LDA run on anatase-type zirconium dioxide finished: calculated bandgap energy = 3.9 eV [experiment: ZrO2 (phase not stated): band gap = 5.8 eV (gate oxide)]
SCAN run on TiC2 (space group P6/mmm), on the lattice of TiB2 finished: calculated bandgap energy = 0.0 eV
GW (G0W0@PBEsol) run on InGa2AlO6 (space group R3, #146) finished: calculated bandgap energy = 4.4 eV
GGA-PBEsol run on TaSiC2 (space group P63mc, #186), sheared by +3.6% between the [1-100] and [11-20] axes finished: calculated bandgap energy = 0.0 eV